Computed values

Compound; Symmetry; System; Functional; Remark; VBM depth below vacuum [eV]
P1 Sb1 Sn1 Zn1; Cc, monoclinic; (010) face, 12.7 Å film; TM; -; 4.81
Cl6 Pb2 Pd1; P21/c, monoclinic; (001) face, 12.1 Å film; DFT (PBEsol); -; 6.40
Cd4 Mg1 O5; -; slab model of the (001) surface, about 9 Å thick, with Ca for the outermost Cd; DFT (r2SCAN); -; 4.05
Se1 Te1; P212121, orthorhombic; (001) face, 5.6 Å film; DFT (PBEsol); -; 4.58
Cd1 S2 Sn1; P63mc, hexagonal; (11-20) face, 10.2 Å film; HISS; -; 5.92
tetragonal double perovskite Sr2ZnWO6; -; (100) face, 5.5 Å film; HSE12s; -; 6.18
I1 Li2 O6 Y1; R-3, rhombohedral; (11-20) face, 7.7 Å film; HISS; -; 7.90
Ba1 O1 S1 Zn1; Pca21, orthorhombic; (100) face, 12.5 Å film; GAM; -; 4.25
SrGeOSe2; P212121; (100) surface, 7.0 Å film; hybrid DFT (HSE06); -; 6.06
CsLaTe2; R-3m; (11-20) surface, 11.7 Å film; DFT (r2SCAN); -; 4.23
B1 Li1 Mg1 N2; I-4m2, tetragonal; (100) face, 15.1 Å film; DFT (r2SCAN); -; 4.96
Al3 In1 P4; Cm, monoclinic; (010) face, 7.9 Å film; DFT (LDA); -; 5.85
Co1 I1 Te1; C2/m, monoclinic; freestanding sheet, 3 layers; r2SCAN+rVV10; -; 5.01
Hf1 S2; -; Ti-for-Hf substitution (TiHf) in a sheet, 25% Ti; WC; -; 6.19
Al3 As2 Ga1 P2; P3m1, trigonal; (11-20) face, 7.9 Å film; DFT (LDA); -; 5.65
monoclinic fergusonite LuNbO4; -; (010) face, 5.4 Å film; HISS+SOC; -; 8.93
W2Mo3Se10; -; S substituting for Se (site 2 of 5) in a sheet, 1 in 20; HISS; doubtful; 5.83
I6 Li2 Pd1; P-31m, trigonal; freestanding sheet, 1 layer; mBEEF; -; 6.62
Cd3 S2 Se2 Zn1; Amm2, orthorhombic; (010) face, 15.8 Å film; DFT (r2SCAN); -; 5.22
Sr2AgO2Br; R-3m; (11-20) surface, 8.0 Å film; optB86b-vdW; -; 4.19
Gd1 K1 Te4; P4/nbm, tetragonal; (100) face, 10.1 Å film; hybrid DFT (HSE06); -; 5.09
Ba1 Cr1 O4 Sr1; P21/m, monoclinic; (010) face, 5.8 Å film; hybrid DFT (HSE06); -; 4.58
As1 P1; P21/m, monoclinic; freestanding sheet, 1 layer; HSE06+D3(BJ); -; 6.03
alpha-LiMgN; F-43m, cubic; (110) face, 7.0 Å film; hybrid DFT (HSE06); -; 4.63
PtTeCl2; P-1; sheet, 4 layers; rVV10; -; 7.01
Cl1 Cs2 H1 O1; P21/m, monoclinic; (010) face, 9.3 Å film; hybrid DFT (HSE06); -; 5.69
Li1 Se2 Tl1; I-42d, tetragonal; (110) face, 4.2 Å film; vdW-DF3-opt1; -; 6.00
Ge2 Sn1; Imma, orthorhombic; (110) face, 9.9 Å film, hydrogen-capped; r2SCAN+rVV10; -; 4.78
SnGe3; Cmcm; (001) surface, 6.3 Å film, hydrogen-capped; HISS; doubtful: this k-mesh is coarse for a metal; 5.10
Pb3 Se5 Sn2; R-3m, rhombohedral; (11-20) face, 4.3 Å film; DFT (r2SCAN); -; 4.80
Al1 As3 In2; C2221, orthorhombic; (110) face, 11.3 Å film; HISS; -; 5.14
Cl4 K1 Tl1; I41/a, tetragonal; (001) face, 11.3 Å film; DFT (PBEsol); -; 7.66